Calculated properties

* monoclinic PtNiCu₂ (space group C2/m): EAM (force field) minimum optical phonon frequency ω_min at the Γ point (imaginary modes negative) 97.19 1/cm
* trigonal CoCu₂ (space group P3̄m1): revPBE minimum optical phonon frequency ω_min at the Γ point (imaginary modes negative) 92.99 1/cm